crystal & symmetry & case & method & remark & net magnetic moment [μB/atom] \\
\hline
CrSCl & Pmmn & -1% biaxial strain in the (001) plane & DFT-LDA & - & 1.00 \\
FePt$_3$Pd$_8$ & P2/m & - & r2SCAN-L & - & 0.51 \\
PuNi5 & P6/mmm & +0.5% biaxial strain in the (0001) plane & DFT (PBEsol) & doubtful & 0.51 \\
VPt$_3$Se$_4$Te$_4$ & P3m1 & ferromagnetically ordered & r2SCAN+D3(BJ) & - & 0.13 \\
ordered VTa$_{0.5}$Nb$_{0.5}$O$_4$ & Cmm2 & ferromagnetically ordered & HSE06 hybrid DFT & - & 0.33 \\
U$_2$CoS$_5$ & C2/c & +1.5% biaxial strain parallel to (001) & HSE06 hybrid DFT & - & 0.62 \\
YMn₂SnSi & I4mm & +1% [110] uniaxial strain & r2SCAN meta-GGA & - & 0.00 \\
Zr2TaMn3 & P4/mmm & +1.6% uniaxial strain along [001] & optPBE-vdW & - & 0.17 \\
Ir$_3$Ni$_4$ & Imm2 & - & DFT (PBEsol) & - & 0.03 \\
Co7Cu & Fm-3m & on the lattice of Pd7Cu & DFT (PBEsol) & - & 1.58 \\
Co3Rh5 & P4/mmm & - & DFT (PBEsol) & - & 0.62 \\
Rb$_4$OsO$_4$ & C2/m & - & r2SCAN meta-GGA & - & 0.22 \\
SrMnCl$_4$ & P2/m & - & M11 & - & 0.83 \\
Pu2Fe & P-62m & - & rVV10 & doubtful & 3.10 \\
MnO$_4$ & P2/m & (100)-layered antiferromagnetic order & rev-vdW-DF2+SOC & - & 0.00 \\
CoAgAu$_5$ & R3m & (0001)-layered antiferromagnetic order & DFT (PBEsol) & - & 0.00 \\